First-principles data

| Compound | Space group | System | Functional | Remark | Result |
|---|---|---|---|---|---|
| AlSb | F-43m | Bi on Sb's site, in the growth that favours it most, with chemical potentials relative to the elements of 0 eV for Bi and -0.48 eV for Sb | r2SCAN+rVV10 with HSE06 band edges | not checked against measurements | formation energy with Fermi level at valence band top (charge 0) 0.07 eV; formation energy with Fermi level in mid gap 0.07 eV |
| HZO | P2_1, No. 4 | substitutional Sc impurity at the Zr site, an ordered alloy, in the growth that favours it most, with chemical potentials relative to the elements of -8.01 eV for Sc and -9.04 eV for Zr | r2SCAN with HSE06 band edges + a polaron self-interaction correction | not checked against measurements | formation energy with Fermi level at valence band top (charge 0) 1.62 eV |
| indium gallium zinc oxide | R3m, No. 160 | substitutional K impurity at the Zn site, with the pure elements as reservoirs | DFT-HSE06 | not checked against measurements | formation energy with Fermi level at valence band top (charge +1) 3.62 eV |
| galena (lead sulfide) | - | substitutional Br impurity at the S site, in the growth that favours it most, with chemical potentials relative to the elements of -1.59 eV for Br and -1.34 eV for S | r2SCAN+rVV10 with HSE06 band edges + a hydrogenic model with r2SCAN's band mass | not checked against measurements | formation energy with Fermi level at valence band top (charge 0) 0.45 eV |
| GaAl3P4 | P-43m, No. 215 | substitutional Sr impurity at the Al site, an ordered alloy, in the growth that favours it most, with chemical potentials relative to the elements of -2.39 eV for Sr and -1.25 eV for Al | r2SCAN with HSE06 band edges | not converged with the cell's size; not checked against measurements | formation energy with Fermi level at valence band top (charge +2) 3.44 eV; formation energy with Fermi level at valence band top (charge +1) 3.19 eV; formation energy with Fermi level at valence band top (charge -1) 4.29 eV; formation energy with Fermi level in mid gap 3.14 eV |
| Al2SbAs | P-4m2, No. 115 | P interstitial, an ordered alloy, in the growth that favours it most, with chemical potentials relative to the elements of -0.98 eV for P | r2SCAN+rVV10 with HSE06 band edges | a lower state may be missing; not checked against measurements | formation energy with Fermi level at valence band top (charge +2) 2.77 eV; formation energy with Fermi level at valence band top (charge +1) 2.77 eV; formation energy with Fermi level at valence band top (charge 0) 3.17 eV; formation energy with Fermi level at valence band top (charge -1) 3.95 eV; formation energy with Fermi level in mid gap 3.17 eV |
| MgZnO2 | Pmc2_1, No. 26 | substitutional Be impurity at the Mg site, an ordered alloy, in the growth that favours it most, with chemical potentials relative to the elements of -4.85 eV for Be and -4.85 eV for Mg | r2SCAN with HSE06 band edges | the host itself is unstable; the chemical potentials are unsure; not checked against measurements | formation energy with Fermi level at valence band top (charge +2) 0.64 eV; formation energy with Fermi level at valence band top (charge 0) 0.42 eV; formation energy with Fermi level in mid gap 0.42 eV |
| cristobalite-like GeSe2 | I-42d | Ru on Ge's site, in the growth that favours it most, with chemical potentials relative to the elements of -0.8 eV for Ru and -0.06 eV for Ge | r2SCAN+rVV10 with HSE06 band edges | a lower state may be missing; not checked against measurements | formation energy with Fermi level at valence band top (charge -1) 3.70 eV; formation energy with Fermi level at valence band top (charge -2) 5.62 eV |